Task: estimate the DFT (PBEsol) result for hexagonal Gd2O3 (P-3m1) (+0.8% biaxial strain in the (11-20) plane) (remark: doubtful).
Answer: average electron effective mass 3.11 mₑ

Task: estimate the optB86b-vdW result for C$_{18}$H$_8$N$_4$O$_2$ (C2/m, No. 12) (at 1 gigapascals) (remark: doubtful).
Answer: average electron effective mass 1.38 mₑ

Q: What does DFT (PBEsol) give for InAl7As7P (Cm) (at 4 GPa) (remark: doubtful)?
A: The average electron effective mass is 0.31 mₑ.

Q: What does TASK give for Cd$_2$Mg$_2$SSe$_3$ (P3m1, No. 156)?
A: The average electron effective mass is 0.25 mₑ.

Task: estimate the SCAN result for Sc$_5$GaN$_6$ (C2/m, No. 12) (+2% (001) biaxial strain) (remark: doubtful).
Answer: average electron effective mass 0.33 mₑ

Task: estimate the rVV10 result for SiH2Br2 (C2/c) (at 2 GPa).
Answer: average electron effective mass 0.49 mₑ

Q: What does r2SCAN meta-GGA give for SnSiO4 (P4122)?
A: The average electron effective mass is 0.57 mₑ.

Task: estimate the r2SCAN meta-GGA result for silver aluminum telluride (Pna2$_1$, No. 33).
Answer: average electron effective mass 0.14 mₑ

Q: What does vdW-DF-C09 give for SrLiAs (P6$_3$/mmc, No. 194)?
A: The average electron effective mass is 0.37 mₑ.

Task: estimate the TASK result for Ga$_4$Al$_3$SbAs$_6$ (R3m, No. 160).
Answer: average electron effective mass 0.09 mₑ

Task: estimate the DFT (PBEsol) result for Ba$_3$GeTe$_4$ (P4/mmm, No. 123).
Answer: average electron effective mass 0.18 mₑ

Task: estimate the DFT-LDA result for Cu$_2$MgGeSe$_4$ (I$\bar{4}$, No. 82) (remark: doubtful: the gap is so narrow that the bands may be inverted).
Answer: average electron effective mass 0.05 mₑ

Task: estimate the DFT (PBEsol) result for ZnBr$_3$ (C2, No. 5) (remark: doubtful).
Answer: average electron effective mass 1.39 mₑ

Task: estimate the vdW-DF2 result for CaZnO2 (Pmmn) (+2.4% biaxial strain in the (001) plane, other dimensions held).
Answer: average electron effective mass 0.32 mₑ

Task: estimate the GLLB-SC result for Pb3Be3S2Se4 (Cm) (+1.5% uniaxial strain along [010], other dimensions held) (remark: doubtful).
Answer: average electron effective mass 1.14 mₑ

Q: What does HSE06 hybrid DFT give for Rb$_2$PdBrCl$_2$I (Amm2, No. 38)?
A: The average electron effective mass is 0.78 mₑ.

Task: estimate the r2SCAN meta-GGA result for RbCuSi$_2$ (P4$_2$/mmc, No. 131).
Answer: average electron effective mass 0.20 mₑ

Q: What does r2SCAN+D3(BJ) give for C6H6AlIO2 (P-1) (remark: doubtful: the cell isn't fully relaxed)?
A: The average electron effective mass is 4.36 mₑ.

Q: What does DFT (PBEsol) give for Na$_2$TlPO$_4$ (I$\bar{4}$2m, No. 121)?
A: The average electron effective mass is 0.65 mₑ.

Task: estimate the r2SCAN meta-GGA result for dibarium trisilicate (C2/m, No. 12).
Answer: average electron effective mass 0.53 mₑ

Task: estimate the rVV10 result for C$_{14}$F$_8$S$_2$ (P2$_1$/c, No. 14).
Answer: average electron effective mass 3.84 mₑ

Q: What does DFT-LDA give for ZnSnO3 (R32)?
A: The average electron effective mass is 0.19 mₑ.

Q: What does LAK give for CdSe (R-3m)?
A: The average electron effective mass is 0.17 mₑ.
Experimentally, CdSe (P63mc) has an electron mass of 0.13 m_e (mean value).

Task: estimate the rVV10 result for CH$_8$N$_4$O$_4$Te (P$\bar{1}$, No. 2) (+2% (100) biaxial strain).
Answer: average electron effective mass 1.06 mₑ

Task: estimate the r2SCAN meta-GGA result for Au$_2$HgSiSe$_4$ (Pmn2$_1$, No. 31).
Answer: average electron effective mass 0.41 mₑ

Task: estimate the DFT-LDA result for ordered Ga$_{0.5}$Al$_{0.5}$N (Cm, No. 8) (-1.6% (001) biaxial strain).
Answer: average electron effective mass 0.27 mₑ

Q: What does r2SCAN meta-GGA give for β-gallium nitride (+0.8% [110] uniaxial strain)?
A: The average electron effective mass is 0.17 mₑ.
In experiments on unstrained GaN (zincblende, F-43m), the electron mass is 0.15 m_e (band edge).

Task: estimate the r2SCAN meta-GGA result for Cd$_2$Zn$_4$S$_2$TeSe$_3$ (Cm, No. 8) (+2% [001] uniaxial strain, lateral dimensions fixed).
Answer: average electron effective mass 0.13 mₑ

Q: What does HSE06+D3 give for CBr4 (I-42m) (at 3 GPa)?
A: The average electron effective mass is 0.93 mₑ.

Task: estimate the DFT (PBEsol) result for silica (I4/m, No. 87).
Answer: average electron effective mass 0.45 mₑ
In the lab, SiO2 (amorphous) shows an electron mass of 0.5 m_e (film, tunnelling effective mass, thermally grown thin oxide, Fowler-Nordheim tunnelling).

Task: estimate the r2SCAN meta-GGA result for RaPtCl6 (R-3m) (remark: doubtful).
Answer: average electron effective mass 0.63 mₑ

Q: What does r2SCAN meta-GGA give for carbon dioxide (C2/m, No. 12) (remark: doubtful)?
A: The average electron effective mass is 1.33 mₑ.